First-principles data

Compound  Case  Method  Remark  d_min(Ta_ads-F_surf) [Å]  Largest Δd(Ta-Cl) on adsorption [Å]
TaCl5 adsorbed on fluorinated rutile TiO2(110), with 5.2 terminal F and 5.2 bridging F per nm²  coverage 0.87 per nm², intact  r²SCAN+rVV10  the surface is metastable, as it has a lower form  2.27  0.061